[r2SCAN+rVV10] bare RuAl (110) substrate, surface Ru atom (bonded to 6 Al and 4 Ru, and to C of the adsorbate; 0.1 Å above the adsorbate-free surface's top heavy atom; one of 2 alike) beside intact adsorbed CF2, coverage 1.00 per nm² (remark: at best metastable, as a reacted form is lower): minimum bond distance r_min(Ru–Al) = 2.60 Å, longest Ru–Al bond length = 2.72 Å, Ru-Ru bond length (min) = 2.92 Å, largest bond length d(Ru–Ru) = 3.04 Å, Ru(surface)-C(adsorbate) bond distance = 2.03 Å